{"compound": "cassiterite (SnO2)", "system": "indium substitutional on tin (InSn), charge +1, spin 1, about C2v symmetry, nucleus: Sn with 6 O at 2.05 to 2.08 Å, 4.79 Å from the atom with the most spin, mean of 4 alike", "method": "PBEsol on HSE06 geometries", "remark": "not a gapped ground state in this method; the isotropic part lacks core polarization", "isotropic ¹¹⁹Sn hyperfine coupling a [MHz]": 16.8, "axial ¹¹⁹Sn hyperfine coupling b (A∥ = a + 2b) [MHz]": -0.14}